Simulation summary

When the etch step *SnF + HCl(g) → *SnF-Cl + H (on 1 F) (HCl splitting its H-Cl bond) on fluorinated rutile SnO2(110) (4.7 terminal F/nm², 4.7 bridging F/nm²) (1.29 nm² surface cell) is calculated with HSE06-D3(BJ)//r2SCAN+rVV10 (remark: not checked against measurements; other bonds change too; sensitive to the slab's thickness; the product isn't quite the equation's), the reverse barrier is 0.65 eV.

We ran r2SCAN-D4//PBE0-D3(BJ) on gaseous [FeI2]2 (remark: a ground state's spin is unsure) and found that its energy of the nonet relative to the singlet is 22.1 kJ/mol.

We ran rev-vdW-DF2 on the reaction SiClF2* → SiF2* + Cl* on Ni-terminated δ-Ni2Si(100) (axes b < a < c) and found that its Si-Cl distance in the transition state (breaking bond) is 2.93 Å, its magnitude of the transition state's imaginary frequency (rigid slab) is 91 cm-1, its net Bader charge on the adsorbate in the transition state is -0.18 e and its zero-point correction to the forward barrier is -0.02 eV.

When the gas-phase dissociative ionization e⁻ + GaMeI → GaI + CH3⁺ + 2 e⁻ is calculated with B2GP-PLYP-D3(BJ)//ωB97X-D3(BJ) (remark: not checked against measurements), the thermochemical threshold energy at 0 K is 10.67 eV.

When a potassium-on-tungsten substitution (KW) in 2H-WSe2 (P6_3/mmc, #194) is calculated with DFT-HSE06, the zero phonon line (hole capture at charge -2) is 0.87 eV, the relaxation energy (hole capture at charge -2) is 0.07 eV, the emission peak if radiative (hole capture at charge -2) is 0.80 eV and the emission width at 300 K (hole capture at charge -2) is 0.14 eV.

When an indium-on-hafnium substitution (InHf) in baddeleyite-type HfO2 (q = -1, n_def = 1 × 10²⁰ cm⁻³, no scattering by free carriers) is calculated with r2SCAN + T-matrix and Boltzmann transport (remark: this method missed its lab check on dopants that give free carriers; the host's anharmonic force constants fit less well than usual), the mean phonon-defect scattering rate from the mass change alone (1.5 THz) is 0.15 ns⁻¹, the mean phonon-defect scattering rate from the mass change alone (2 THz) is 0.53 ns⁻¹, the mean phonon-defect scattering rate from the mass change alone (3 THz) is 3.9 ns⁻¹, the mean phonon-defect scattering rate from the mass change alone (4 THz) is 16 ns⁻¹, the mean phonon-defect scattering rate from the mass change alone (6 THz) is 26 ns⁻¹ and the mean phonon-defect scattering rate from the mass change alone (8 THz) is 37 ns⁻¹.

When a complex of a substitutional indium impurity and carbon in an interstitial position (In_Si–C_i) in c-Si (charge -1, Cs symmetry, local vibrational mode: the 2nd highest of 3) is calculated with PBEsol at r2SCAN's lattice, the harmonic wavenumber (64-site cell, one k-point) is 800 cm-1.

When a hafnium-on-indium substitution (HfIn) in indium aluminum nitride InAl7N8 (Cm, #8) (alloy with ordered site occupancies) is calculated with HSE06 + a hydrogenic model with r2SCAN's band mass (remark: spin-orbit coupling matters here, and is left out; less sure for a partly filled d or f shell; the host's gap may be too narrow; this method missed its lab check), the transition level above valence band (+1/0) is 4.50 eV and the transition level below conduction band (+1/0) is 0.05 eV.